Computed values

crystal; case; method; shortest nonbonded O···Si distance between adsorbate O and surface Si [angstrom]; largest change in d(O–O) from the free to the adsorbed molecule [angstrom]; largest change in O-H bond length on adsorption [angstrom]
H2O2 on α-cristobalite SiO2(101) with 4.9 F/nm²; molecular adsorbate, areal density 0.61 nm⁻²; r2SCAN+rVV10; 3.03; -0.003; 0.003